DFT results

(213̄4)-oriented rhombohedral BaMgO₂ surface (R3̄m); r2SCAN; surface energy 0.14 J m⁻²
(111)-oriented orthorhombic Y₂GeAs surface (Cmcm); r2SCAN; surface energy 0.84 J m⁻²